Computed values

## Rb2MgGeCl6 [Pmc21]
r2SCAN+rVV10 results
formation energy from the elements: -1.91 eV atom⁻¹

## silver antimony sulfide [R-3m, #166]
r2SCAN+rVV10 results
formation energy from the elements: -0.21 eV atom⁻¹
experimental value: AgSbS2 (phase not stated): formation enthalpy = -103 kJ/mol (298 K, EMF)

## sodium peroxide [P63/mmc, #194]
r2SCAN results
formation energy from the elements: -1.18 eV atom⁻¹
experimental value: Na2O2 (P-62m): formation enthalpy = -1.324 eV/atom (298 K)

## NbZn2Ga [P4/mmm, #123]
r2SCAN results
formation energy from the elements: -0.31 eV atom⁻¹